Formula & Symmetry & Theory & Remark & Mixing energy relative to WPt3Cu2 and WPt3Ag2 in the P4/mmm structure [meV/atom] \\
\hline
WPt3CuAg & I4/mmm & LDA & doubtful: it includes the strain energy of another functional's geometry & 32.20 \\
tetragonal AgCu3Pt6W2 & #107 & LDA & doubtful: it includes the strain energy of another functional's geometry & 15.01 \\